Calculated properties

Task: estimate the r2SCAN+U result for CoCu4O12Ta3 [R3].
Answer: largest atomic magnetic moment 2.61 Bohr magnetons, magnetisation μ0M 0.00 T and energy of the lowest non-ferromagnetic order relative to the ferromagnetic state -2 meV per magnetic atom

Task: estimate the DFT-r2SCAN result for NbO3Ti [R-3] (remark: the magnetic order is undecided).
Answer: largest atomic magnetic moment 0.23 Bohr magnetons, magnetisation μ0M 0.00 T, magnitude of the spin polarisation P at the Fermi energy 0.00 % and energy of the lowest non-ferromagnetic order relative to the ferromagnetic state -1 meV per magnetic atom

Task: estimate the DFT-r2SCAN result for B8Cr3Mn [Pm].
Answer: largest atomic magnetic moment 1.51 Bohr magnetons, magnetisation μ0M 0.00 T and magnitude of the spin polarisation P at the Fermi energy 0.00 %

Task: estimate the DFT-r2SCAN result for Ca2Co3N3Sr [P4_2/mmc].
Answer: largest atomic magnetic moment 1.43 Bohr magnetons, magnetisation μ0M 0.00 T and energy of the lowest non-ferromagnetic order relative to the ferromagnetic state -265 meV per magnetic atom

Task: estimate the DFT-r2SCAN result for InTi5N4 [P-3m1] (remark: the magnetic order is undecided).
Answer: largest atomic magnetic moment 0.20 Bohr magnetons, magnetisation μ0M 0.00 T, magnitude of the spin polarisation P at the Fermi energy 0.00 % and energy of the lowest non-ferromagnetic order relative to the ferromagnetic state -1.1 meV per magnetic atom

Q: What does DFT-r2SCAN give for O8Os3 [Cmmm] (remark: the magnetic order is undecided)?
A: The largest atomic magnetic moment is 0.23 Bohr magnetons, the magnetisation μ0M is 0.00 T, the magnitude of the spin polarisation P at the Fermi energy is 0.00 % and the energy of the lowest non-ferromagnetic order relative to the ferromagnetic state is -3 meV per magnetic atom.

Task: estimate the DFT-r2SCAN result for Ta4Ti3 [P6/mmm].
Answer: largest atomic magnetic moment 0.40 Bohr magnetons, magnetisation μ0M 0.20 T, magnitude of the spin polarisation P at the Fermi energy 26 % and energy of the lowest non-ferromagnetic order relative to the ferromagnetic state 6 meV per magnetic atom

Task: estimate the r2SCAN+U result for K3Ni5O10 [Cm].
Answer: largest atomic magnetic moment 0.96 Bohr magnetons, magnetisation μ0M 0.00 T and energy of the lowest non-ferromagnetic order relative to the ferromagnetic state -4 meV per magnetic atom

Q: What does DFT-r2SCAN give for BiCu3O7Pb2 [Pmmm]?
A: The largest atomic magnetic moment is 0.40 Bohr magnetons, the magnetisation μ0M is 0.00 T, the magnitude of the spin polarisation P at the Fermi energy is 0.00 % and the energy of the lowest non-ferromagnetic order relative to the ferromagnetic state is -24 meV per magnetic atom.

Q: What does DFT-r2SCAN give for CTa3V3 [P4/mmm]?
A: The largest atomic magnetic moment is 0.69 Bohr magnetons, the magnetisation μ0M is 0.00 T, the magnitude of the spin polarisation P at the Fermi energy is 0.00 % and the energy of the lowest non-ferromagnetic order relative to the ferromagnetic state is -7 meV per magnetic atom.

Q: What does DFT-r2SCAN give for Fe6GaSi [R-3m]?
A: The largest atomic magnetic moment is 2.65 Bohr magnetons, the magnetisation μ0M is 1.80 T, the magnitude of the spin polarisation P at the Fermi energy is 49 % and the energy of the lowest non-ferromagnetic order relative to the ferromagnetic state is 26 meV per magnetic atom.

Q: What does DFT-r2SCAN give for Ge2V [P6_222]?
A: The largest atomic magnetic moment is 0.44 Bohr magnetons, the magnetisation μ0M is 0.11 T, the magnitude of the spin polarisation P at the Fermi energy is 34 % and the energy of the lowest non-ferromagnetic order relative to the ferromagnetic state is 8 meV per magnetic atom.